Simulation summary

Compound	Theory	Remark	Reaction threshold energy from thermochemistry at 0 K [eV]
gas-phase dissociative ionization e⁻ + Ru(allyl)Br(CO) → Ru(allyl)Br⁺ + CO + 2 e⁻	B2GP-PLYP-D3(BJ)//ωB97X-D3(BJ)	not checked against measurements; a ground state's spin is unsure	10.31
the gas-phase ion-pair formation e⁻ + TaOBr2 → TaOBr⁺ + Br⁻ + e⁻	ωB97M-V//ωB97X-D3(BJ)	not checked against measurements	9.16
gas-phase ion-pair formation e⁻ + WO(NMe2)2 → WO(NMe2)⁺ + NMe2⁻ + e⁻	B2GP-PLYP-D3(BJ)//ωB97X-D3(BJ)	not checked against measurements; a ground state's spin is unsure	10.95
gas-phase ion-pair formation e⁻ + ZnH(NEt2) → ZnH⁻ + NEt2⁺ (rearranged) + e⁻	ωB97M-V//ωB97X-D3(BJ)	not checked against measurements	7.31
O⁻ production by DEA to gas-phase SO<sub>2</sub>F with SOF as the neutral fragment	r2SCAN-D4//ωB97X-D3(BJ)	not checked against measurements	2.41
the gas-phase dissociative electron attachment e⁻ + SnClBr → SnBr + Cl⁻	B2GP-PLYP-D3(BJ)//ωB97X-D3(BJ)	not checked against measurements	0.36
gas-phase ion-pair formation e⁻ + Rh(C5Me5) → Rh⁻ + C5Me5⁺ + e⁻	B2GP-PLYP-D3(BJ)//ωB97X-D3(BJ)	not checked against measurements; an atom's spin-orbit lowering may be too small	8.85
the gas-phase dissociative electron attachment e⁻ + InCl2(PH3) → InCl(PH3)⁻ + Cl	r2SCAN-D4//ωB97X-D3(BJ)	not checked against measurements	1.82